Calculated properties

According to r2SCAN with semicore states, an O atom (bonded to 3 In at 2.13 to 2.17 Å) in amorphous In-Zn oxide (In:Zn = 5:1) (defect-free, quenched sample 6) (remark: such values missed their lab check; a learned potential made the glass) has a quadrupole coupling C_Q of ¹⁷O of 3.06 MHz.
According to rev-vdW-DF2//r2SCAN+rVV10, the etch step (*Ge)SiCl3 + Cl(g) → *Ge• + SiCl4(g) (Cl• breaking the last Si-Ge back bond, from the Si side) on Ge(111) with one H bonded to every outermost Ge atom (surface unit cell of 1.25 nm²) (remark: not checked against measurements; the gas has taken charge in one state, which semilocal DFT tends to put too low; without the halogen atom's spin-orbit coupling) has an adsorption energy before reaction (negative if bound) of -0.59 eV.
According to ωB97M-V//ωB97X-D3(BJ), the gas-phase dissociative electron attachment e⁻ + Mg(OiPr)2 → Mg(OiPr)⁻ + OiPr (remark: not checked against measurements) has a thermochemical threshold energy at 0 K of 2.83 eV.
At the rev-vdW-DF2 level, the reaction O2* → 2 O* on Ru(10-15) precovered with 2.4 Me-amd per nm² (1.69 nm² cell, Me-amd: N,N'-dimethylacetamidinate) (remark: this method missed its lab check on clean surfaces' barriers; any barrier to entering the layer is left out) shows an energy of the transition state relative to the gas-phase reactant of -2.45 eV.
At the r2SCAN meta-GGA level, Zn-site Sn in ZnO (μ_tot(q = +2) = 0 μB, μ_tot(q = +1) = 1 μB) (remark: one charge would lose its carrier to a band; depends on the cell's size; such barriers missed their lab check, and real ones can be far lower) shows a classical capture barrier from the configuration-coordinate curves (electron capture at charge +2) of 0.08 eV.
At the LAK on r2SCAN geometries level, an O atom (bonded to 3 In at 2.15 to 2.19 Å) in amorphous ternary oxide containing indium and zinc in a mole ratio of 2 to 1 (no defects, quench #7) (remark: such values missed their lab check; a learned potential made the glass) shows a quadrupole coupling C_Q of ¹⁷O of 2.81 MHz.
At the r2SCAN meta-GGA level, wurtzite GaN with 16.7% Mg and 16.7% Sn on the cation sublattice (fully relaxed, single Ga32Mg8Sn8N48 SQS) (remark: not checked against measurements) shows a static permittivity perpendicular to c (at fixed strain) of 10.26 and a static permittivity along c (at fixed strain) of 11.46.
At the HSE06 ΔSCF on r2SCAN+rVV10 geometries level, a surface Hf atom (bonded to 5 O, and to F of the adsorbate; 1.3 Å below the adsorbate-free surface's top heavy atom) beside reacted NF3 (split into NO (with O from the slab, on O) and 3 × F (on Hf)) on hydroxylated m-HfO2(001) slab with 7.6 bridge-bonded OH per nm² of surface (areal coverage of 0.95 per square nanometer) (remark: its lab check passed, but had no case like this; other products may be lower; less sure for a transition metal in a compound) shows a core-level Hf 4f7/2 binding-energy shift (relative to the substrate's own line) of 0.03 eV.
According to ωB97X-D3(BJ), the transition state of the gas-phase protolysis Rh(acac)(cod) + (CH3)2NNH2 → Rh(CH3N(CH3)NH)(cod) + Hacac (singlet path; Hacac: acetylacetone (enol), acac: acetylacetonate, cod: 1,5-cyclooctadiene) has a Rh-O distance (breaking bond) of 2.14 Å, a Rh-O Mayer bond order (breaking bond) of 0.23, a H-N distance (breaking bond) of 2.37 Å, a H-N Mayer bond order (breaking bond) of 0.00, a Rh-N distance (forming bond) of 2.01 Å and a Rh-N Mayer bond order (forming bond) of 0.66.
According to rev-vdW-DF2, SiHCl2 adsorbed on Si-terminated NbSi2(10-12) precovered with 11.7 F per nm² (1.53 nm² cell) (remark: this method missed its lab check on clean surfaces; the surface itself rearranges; the layer has a lower arrangement that the search missed; may include a further rebuilding of the surface) has a formation energy (against HCl(g), SiH4(g) and H2(g)) of -2.52 eV.
According to r2SCAN+rVV10, a surface In atom (bonded to 4 O, and to F of the adsorbate; 1.0 Å below the adsorbate-free surface's top heavy atom) beside reacted F2 (split into 2 × F (on In)) on C-type (bixbyite) In2O3(111) without adsorbates (areal coverage of 0.56 per square nanometer) (remark: other products may be lower) has a shortest bond length In-O of 2.09 Å, a longest bond length In-O of 2.13 Å and a bond length In-F (to the adsorbate) of 2.20 Å.
According to collision-limit rate theory on CCSD(T)//ωB97X-D3(BJ), the gas-phase ligand exchange VCl4 + BH3 → VHCl3 + BH2Cl (remark: not checked against measurements; no saddle was found, and the real rate may be far lower; a second search found a slower path, over a saddle) has a log10 of an upper bound on the rate constant in cm³ molecule⁻¹ s⁻¹ (100 °C, high-pressure limit) of -11.9, a log10 of an upper bound on the rate constant in cm³ molecule⁻¹ s⁻¹ (200 °C, high-pressure limit) of -10.9, a log10 of an upper bound on the rate constant in cm³ molecule⁻¹ s⁻¹ (300 °C, high-pressure limit) of -10.2 and a log10 of an upper bound on the rate constant in cm³ molecule⁻¹ s⁻¹ (400 °C, high-pressure limit) of -9.8.